Calculated properties

formula & symmetry & system & theory & remark & result \\
\hline
wurtzite ZnO with 66.7% Mg on the cation sublattice & - & (0001) film, +1% biaxial strain, one Mg$_{32}$Zn$_{16}$O$_{48}$ SQS & r2SCAN & not checked against measurements & k$_{t}$^2 26.1 % \\
Ta$_{2}$O$_{5}$ in the amorphous state & - & reaction Ta-O + HF → Ta-F + H-O of one molecule with one Ta-O bond, one site picked for a low TS, d(Ta–O) = 2.06 Å, CN(attacked Ta) = 5 O, CN(leaving O) = 2 Ta, θ(Ta–O–Ta) = 139°, pre-reactive complex & r2SCAN+rVV10 & a learned potential made the glass; other bonds change too & net Bader charge of the tantalum atom under attack 2.92 e; Bader charge of the leaving oxygen -1.14 e; net Bader charge on the reacting molecule's F -0.79 e; transferred-H Bader charge 0.76 e \\
aminated monoclinic HfO$_{2}$(001) slab with 3.8 NH$_{2}$ and 3.8 OH per nm², both in bridge sites & - & surface O atom (bonded to H and 2 Hf, and to Hf of the adsorbate; donating an H bond to O; 0.9 Å below the adsorbate-free surface's top heavy atom) beside the adsorbed product of the step N-H* + HfCl4 → N-HfCl3* + HCl, at a coverage of 0.95/nm² & r2SCAN on r2SCAN+rVV10 geometries & the surface is metastable, as it has a lower form; the product may have lower forms & Bader charge on O in the ground state -1.33 e; final-state Bader charge of O, including the core-hole charge -0.88 e \\
amorphous mixed oxide of indium, gallium and zinc in the atomic proportions 2:3:1 & - & metal atom (of those within 4 Å) whose 1s level changes most at interstitial H (charge +1) & LAK on r2SCAN geometries & such values missed their lab check; a learned potential made the glass & mean abs(C_Q) of ⁷¹Ga for 5 sites with Ga as that atom 18.3 MHz; ⁷¹Ga nuclear quadrupole coupling constant C_Q (smallest absolute value, 5 sites with Ga in that position) 8.3 MHz; greatest absolute value of e²qQ/h (C_Q) for ⁷¹Ga among 5 such sites occupied by gallium 25.7 MHz; 1σ site-to-site scatter of the unsigned ⁷¹Ga quadrupole coupling C_Q (e²qQ/h) for 5 sites where the atom in question is Ga 7.5 MHz \\
a-Al$_{2}$O$_{3}$ with OH coverage of 7.2 nm⁻² & - & C atom (in C12H33HfN4; bonded to 3 H and N; one of 4 alike) of reacted Hf(NEtMe)4 (turned into C12H33HfN4 (with H from the slab, on O)), at a coverage of 0.45/nm² & r2SCAN on r2SCAN+rVV10 geometries & one small patch, and a learned potential made the glass; the surface is metastable, as it has a lower form; other products may be lower & Bader charge on C in the ground state 0.38 e; final-state Bader charge of C, including the core-hole charge -0.76 e; extra electrons in the adsorbate's Bader volumes with the core hole relative to the ground state (overestimate of charge transfer) 0.06; initial-state ΔBE(C 1s) range across like atoms (max − min) 0.25 eV \\
silyl-transfer reaction In(CH$_{3}$)$_{3}$ + SiH$_{4}$ → In(SiH$_{3}$)(CH$_{3}$)$_{2}$ + CH$_{4}$ in the gas phase & - & - & r2SCAN-D4//ωB97X-D3(BJ) & not checked against measurements & activation enthalpy ΔH‡ at 298 K for the singlet pathway from isolated reactants 123.4 kJ mol⁻¹ \\
In-substituted AlN in the rocksalt structure (In cation-site fraction 8.33%) & - & cell and ions relaxed to zero stress, single Al$_{44}$In$_{4}$N$_{48}$ SQS cell & LDA & the same calculation in r2SCAN+rVV10 missed its lab check & energy relative to the wurtzite-type (B4) structure 288.7 meV per formula unit \\
Al-substituted Ga$_{0.75}$Sc$_{0.25}$N in the rocksalt structure (Al cation-site fraction 25%) & - & cell and ions relaxed to zero stress, single Ga$_{24}$Sc$_{12}$Al$_{12}$N$_{48}$ SQS cell & r2SCAN+rVV10 & - & average volume per cation 19.21 Å3 \\
gaseous PtMe2 & - & name: dimethylplatinum & CCSD(T)//ωB97X-D3(BJ) & not checked against measurements & vertical IE 8.50 eV; adiabatic ionization energy 8.46 eV; EA (adiabatic) 0.91 eV; anion vertical electron detachment energy (VEDE) 1.89 eV \\
gas-phase dissociative electron attachment e⁻ + RuCpMe(CO)2 → RuCp(CO)2 + CH3⁻ & - & - & r2SCAN-D4//ωB97X-D3(BJ) & not checked against measurements & 0 K thermochemical limit for the reaction 2.30 eV \\
copper (111) surface, bare before adsorption, with 9.1 × 10¹⁴ S atoms/cm² adsorbed & - & 0.66 nm² supercell & r2SCAN+rVV10 & a rebuilt layer, which a real surface needn't reach; from a provisional projection & mean ICOHP per S-Cu bond, added S with 7 Cu neighbors -1.24 eV; mean ICOBI per S–Cu bond, added S with 7 Cu neighbours 0.16 \\
hexagonal Ru & P6$_{3}$/mmc & silver on the ruthenium sublattice at the γ$_{us}$ configuration for (10-10) slip by 1/3[-12-10] & r2SCAN & - & silver Bader net charge at the nearest site to the fault plane -0.10 e; shortest interatomic distance from Ag at the site adjacent to the fault plane (closest site) 2.585 Å; silver Bader net charge away from the fault (bulk-like site) -0.12 e; distance between Ag and its closest neighboring atom, far from the fault 2.693 Å; V$_{rel}$ (far from the fault) 3.1 Å3 \\